With optB88-vdW//r2SCAN+rVV10, we obtain for the reaction [C3H7O]* + Hf(NMe2)4 → NMe2* + [C3H7O]Hf(NMe2)3 (Hf(NMe2)4 = tetrakis(dimethylamido)hafnium) at a full inhibitor layer of isopropanol (bound by iPrOH + OH* → C3H7O* + H2O; 5.0 per nm²) on amorphous HfO2 with 6.7 OH per nm² (1.19 nm² cell) (remark: not checked against measurements; one patch of a glass that a learned potential made) a reaction energy from the separated reactants to the adsorbed products of -0.32 eV.